formula	symmetry	system	method	density of states within about 0.4 eV of the Fermi energy [states/eV per atom]
WMo3Se3Te5	Pm	-	r2SCAN+D3(BJ)	0.253
monoclinic ordered CoGe0.25Si0.75	P2_1, No. 4	pressure: 7.5 GPa	DFT-LDA	0.370